Calculated properties

Within DFT-LDA, Cd1 S2 Sn1 in P4/mmm, tetragonal is found to have a density of states within about 0.2 eV of the Fermi level of 0.195 states/eV per atom.
HfMoN2 in P-6m2 (+1.2% biaxial strain in the (11-20) plane) was studied in GGA-PBE, where its density of states within about 0.2 eV of the Fermi level equals 0.382 states/eV per atom, its energy relative to the unstrained cell equals 6.101 meV/atom and its mean in-plane stress, positive in tension equals 7.427 GPa.